First-principles data

Ba4Y4Sb3As (space group Amm2)
functional: GGA-PBEsol
density of states within about 0.4 eV of the Fermi level: 1.137 states/eV per atom
energy of mixing from BaYAs and BaYSb in the I4/mmm structure: 8.266 meV/atom

NiAs-type SnCu (space group P63/mmc), antimony on the copper site (Sb_Cu), 1 in 16
functional: r²SCAN
substitution energy: 1.34 eV

SrAg6As2 (space group P4/mmm), zinc on the silver site (Zn_Ag) (site 1 of 3), 1 in 24
functional: r²SCAN
lattice constant a: 4.269 Å
lattice constant c: 9.853 Å
mean distance from the doped site to its 12 nearest neighbours: 2.886 Å
change in volume per atom: -0.530 %

BaO8Cl2 (space group Fddd), neutral oxygen vacancy defect (Vac_O) (3-fold site), 44-atom cell
functional: HSE
theoretical widest gap near the Fermi level: 7.117 eV
theoretical gap between filled and empty levels: 7.117 eV

CrNi5(110) surface (space group P4/mmm), 3.5 Å film
functional: PBEsol+DMFT
theoretical band gap: 0.00 eV

MnGaGe(001) surface (space group I4/mmm), 5.7 Å film
functional: rVV10+SOC
magnetic moment: 0.65 μB/atom

In5AlAs6 (space group C2), zinc on the aluminum site (Zn_Al), 1 in 4
functional: r²SCAN
remark: doubtful
substitution energy: 1.13 eV

Sr2Ag4SnGe3 (space group P-4m2), neutral germanium-on-silver antisite (Ge_Ag) (site 3 of 3), 30-atom cell
functional: HSE
density of states within about 0.4 eV of the Fermi level: 0.336 states/eV per atom

CoO (space group P63mc), (10-10) surface, 7.0 Å film
functional: GGA-PBEsol
remark: not the ground state
mean distance to the nearest neighbour: 1.859 Å
distance between the film's outermost nuclei: 6.215 Å
shortest distance between two atoms: 1.839 Å

ThIrAl (space group P-62m)
functional: r2SCAN+D3(BJ)
volume: 20.4 Å³/atom

RhSn(10-10) surface (space group P63/mmc), 10.1 Å film
functional: PBEsol+DMFT
largest lasting moment of a d shell in the paramagnet: 0.000 μB
largest instantaneous moment of a d shell: 1.129 μB
mass enhancement of the quasiparticles: 1.069

Cr4Al (space group I4/m), (110) surface, 18.1 Å film
functional: r²SCAN
work function: 3.94 eV